| Formula | Space group | Case | Functional | Remark | Result |
|---|---|---|---|---|---|
| NbSi2 | P6222 | Y migration by the vacancy mechanism, on Nb's site, paired with a vacancy of Nb, rich limits set by the pure elements or spontaneous vacancies, ignoring other compounds | optB86b-vdW on r2SCAN geometries | the same calculation in r2SCAN missed its lab check; an upper bound; diffusion in real samples may be far faster | activation energy of diffusion with equilibrium vacancies, Nb-rich 7.99 eV; activation energy of diffusion with equilibrium vacancies, Si-rich 6.40 eV |
| diffusion of the Al vacancy along the coincidence interface of Al3Sc(111) with N-terminated wurtzite AlN(000-1) | - | matched at 4:13 surface cells, rotated by 13.9°, AlN strained by 3.2% and 3.2% | PBEsol | the same calculation in r2SCAN missed its lab check; an idealized interface | segregation energy referenced to the identical defect in bulk Al3Sc (negative values favor segregation) -0.76 eV |
| NiCp2 adsorbed on Ni/Si-terminated NiSi(111) precovered with 5.2 CH3 per nm² | - | 1.54 nm² cell | rev-vdW-DF2 | this method missed its lab check on clean surfaces | adsorption energy ΔE_ads (exothermic negative) -0.54 eV; weakening of adsorption relative to the clean surface (positive if weaker) 1.37 eV |
| cation-codoped polar orthorhombic ZrO2 containing Ba (6.25% of cation sites) and Ta (12.5% of cation sites) | - | stress-free, one quasi-random Zr26Ta4Ba2O64 cell, lowest unconstrained path found for polarization reversal in 32 formula units | HSE06 on r2SCAN+rVV10 geometries | - | computed Eg (at the transition state) 5.09 eV |